DFT results

compound	case	method	remark	result
bare TiN(100) surface	reaction BuPO3H2 → O2P(OH)Bu* + H* (by O-H scission, with the H going to the surface's N; BuPO3H2 = butylphosphonic acid), A = 1.16 nm² per cell	r²SCAN+rVV10	-	H–N bond length of the newly formed bond in the product 1.02 Å
OH- and NH-terminated β-Si3N4(0001) (6.0 OH/nm², 6.0 NH/nm²)	reaction C4H12NSi* + H2O → C4H13NOSi + H* at a full inhibitor layer of bis(dimethylamino)dimethylsilane (bound by SiMe2(NMe2)2 + H* → SiC4H12N* + C2H7N; 2.0 per nm²), A = 1.50 nm² per cell	r²SCAN+rVV10	the slab has a lower form	H–N bond length of the newly formed bond in the product 1.02 Å; H–O bond length of the newly formed bond in the product 0.97 Å